According to r2SCAN+rVV10, the reaction [C2F3O2]* + MoO2Cl2 → Cl* + [C2F3O2]MoO2Cl at a full inhibitor layer of CF3COOH (bound by CF3COOH + OH* → C2O2F3* + H2O; 3.4 per nm²) on amorphous SiO₂ surface bearing 4.1 OH groups per nm² (simulation cell cross-section 1.45 nm²) (remark: one patch of a glass that a learned potential made; the slab has a lower form) has a transition-state Bader charge of the reacting Si atom of 3.26 e, a transition-state Bader charge of the reacting O atom of -1.25 e, a transition-state Bader charge of the reacting Mo atom of 2.54 e and a transition-state Bader charge of the reacting Cl atom of -0.66 e. At the r2SCAN+rVV10 level, the reaction O-[C3H9Si]* + MoO2Cl2 → O-MoOCl2(O[C3H9Si])* at a full inhibitor layer of (dimethylamino)trimethylsilane (bound by SiMe3(NMe2) + H* → SiC3H9* + C2H7N; 2.0 per nm²) on β-Si3N4(0001) with 6.0 OH and 6.0 NH per nm² (1.50 nm² cell) (remark: the slab has a lower form) shows a transition-state Bader charge of the reacting Si atom of 3.01 e and a transition-state Bader charge of the reacting Mo atom of 2.44 e.